r²SCAN+rVV10 gives the reaction MoCl5 → MoCl4* + Cl* at a full inhibitor layer of 1-octanethiol (bound by OctSH → C8H17S* + ½ H2; 5.6 per nm²), less one molecule per cell, on clean TiN(100) surface (in-plane cell area 1.78 nm²) (remark: not checked against measurements; other bonds change too; the inhibitors move aside, over an unknown barrier; the reference layer relaxed to a lower form) a reaction energy (from the separated reactants to the adsorbed products) of -1.88 eV.
transition-state theory on optB88-vdW//r²SCAN+rVV10 gives the reaction C5H14NSi* → CH2* + C4H12NSi* at a full inhibitor layer of (dimethylamino)trimethylsilane (bound by SiMe3(NMe2) → SiC5H14N* + ½ H2; 1.9 per nm²) on bare Ru(0001) surface (in-plane cell area 1.57 nm²) (remark: r2SCAN+rVV10 missed its lab check on layers' densities and losses; a lower path may exist; the products may lie far above their lowest places; with estimated vibrations) a log10 of the reverse rate constant in s⁻¹ (250 °C) of 9.5.
transition-state theory on rev-vdW-DF2//r²SCAN+rVV10 predicts that the reaction N-H* + HfCl4 → N-HfCl3* + HCl at a full inhibitor layer of (3-aminopropyl)triethoxysilane (bound by APTES → SiC9H22NO3* + H*; 1.7 per nm²), less one molecule per cell, on NH2/NH-terminated amorphous Si3N4 (4.3 NH2/nm², 4.3 NH/nm²) (1.16 nm² surface unit cell, gas-phase pressure of 10 Pa) (remark: not checked against measurements; an unconfirmed saddle; its edge-sharing tetrahedra may be unusually reactive; one patch of a glass that a learned potential made; the separated products may be too high; the slab has a lower form; with estimated vibrations) has a log10 of the net rate per site in s⁻¹, ignoring competing reactions (150 °C) of 1.7, a log10 of the net rate per site in s⁻¹, ignoring competing reactions (250 °C) of 4.0 and a log10 of the net rate per site in s⁻¹, ignoring competing reactions (350 °C) of 4.1.
r²SCAN+rVV10 predicts that the reaction C6H17N2Si* → CH2* + C5H15N2Si* at a full inhibitor layer of bis(dimethylamino)dimethylsilane (bound by SiMe2(NMe2)2 → SiC6H17N2* + ½ H2; 0.7 per nm²) on bare Co(0001) surface (in-plane cell area 1.47 nm²) has a Bader charge of the reacting Si atom at the transition state of 2.50 e and a Bader charge of the reacting C atom at the transition state of -0.77 e.